{"formula": "H-terminated Si0.5Ge0.5(100)-(2×1) (one H per dimer atom)", "case": "surface Si atom (bonded to 2 Si and Ge, and to O of the adsorbate; 1.0 Å below the adsorbate-free surface's top heavy atom) beside reacted MoO2Cl2 (split into Cl2HMoO (with H from the slab, on Ge) and O (on Si)), areal coverage of 0.82 per square nanometer", "xc": "r2SCAN+rVV10", "remark": "one random arrangement of the alloy; other products may be lower", "smallest bonded Si–Si distance [Å]": 2.32, "max. Si-Si bond distance [Å]": 2.35, "bonded Si–Ge distance [Å]": 2.37, "silicon–oxygen bond distance to the adsorbate [Å]": 1.63}
{"formula": "zinc blende indium antimonide", "sg": "F-43m, no. 216", "case": "Ni_{In} center, using elemental reference phases for the atomic chemical potentials", "xc": "r2SCAN+rVV10 with HSE06 band edges", "remark": "an unsure finite-size correction; not checked against measurements", "defect formation energy E^f for a mid-gap Fermi level [eV]": 1.74, "most stable charge state with the Fermi level at midgap [e]": -1}